Computed values

HfRhGe2 (Pbam)
functional: r2SCAN meta-GGA
ΔHf: -0.65 eV per atom